Computed values

At the LAK on r2SCAN geometries level, a Zn atom (bonded to 5 O; to 4 O without the defect; 3.49 Å from the defect) at interstitial H (charge +1; as a hydroxyl; nearest metals Zn at 2.5 Å, Zn at 2.5 Å, In at 2.6 Å, Zn at 2.7 Å and Ga at 3.1 Å) in amorphous InGaZnO4 (remark: such values missed their lab check; a learned potential made the glass; includes a lasting rearrangement of the glass) shows a quadrupole coupling C_Q of ⁶⁷Zn of 23.2 MHz.